DFT results

beta-Si3N4, under biaxial strain of +0.5% in the (0001) plane / GFN1-xTB (tight binding) / strain-induced change in total energy: 0.731 meV/atom / half-trace of the in-plane stress tensor (compression negative): 2.045 GPa
Li2AgIn (space group F-43m) / DFT-r2SCAN / density of states within about 0.2 eV of the Fermi energy: 0.308 states/eV per atom / Fermi-surface average of v_F: 10.83 10⁵ m/s / polarization-averaged intraband plasma energy: 7.525 eV / orientationally averaged ρλ figure of merit: 9.798 10⁻¹⁶ Ω m²
TiWB2 (space group Amm2) / DFT-r2SCAN / density of states within about 0.2 eV of the Fermi energy: 0.199 states/eV per atom / Fermi-surface average of v_F: 4.793 10⁵ m/s / polarization-averaged intraband plasma energy: 3.755 eV / orientationally averaged ρλ figure of merit: 19.88 10⁻¹⁶ Ω m²
SrPbC4N4S4 (space group C2), cell parameters taken from BaPbC4N4S4 / DFT-HSE06 / nearest-neighbor distance averaged over all atoms: 1.518 Å / ⟨d_NN⟩ (Sr site, 4-fold coordination): 2.686 Å
Mg2Sb2S4BrCl (space group Cm) / DFT-r2SCAN / lowest Γ-point phonon frequency excluding acoustic modes (imaginary reported as negative): 46.35 cm-1 / average high-frequency dielectric constant: 6.071 / directionally averaged long-wavelength refractive index: 2.464
Rb2Sb2STe2Se (space group P1) / DFT-r2SCAN / average high-frequency dielectric constant: 6.038 / directionally averaged long-wavelength refractive index: 2.457
Bi2STeCl2 (space group P3m1), +1% uniaxial strain along [0001] / rVV10 / average volume per atom: 31.1 Å3/atom
AgNb3O8 (space group C2/c) / DFT-r2SCAN / average electron effective mass: 1.63 m₀